Computed values

When FeGe₃Mn₄ [P-31m, trigonal] is calculated with DFT-r2SCAN, the crystal density is 7.39 g/cm³, the decomposition energy (negative if stable) is -6 meV/atom, the cohesive energy (E_coh) is 3.83 eV/atom and the DOS at EF is 0.38 per eV per atom.